DFT results

According to DFT-r2SCAN, DyYGaAlO<sub>6</sub> [P-1] has a bulk elastic modulus of 208 GPa. According to DFT-r2SCAN, KZr2O2N [P63/mmc] (no spin) has a formation energy per atom of -2.3 eV per atom. According to DFT-r2SCAN, NaZr<sub>6</sub>C<sub>2</sub> [P-3m1] has a formation energy per atom of -0.4 eV per atom. According to DFT-r2SCAN, a (11-22) slab of AgHfTi<sub>2</sub>S<sub>6</sub> [P-31m] has a surface energy of 0.5 J m-2.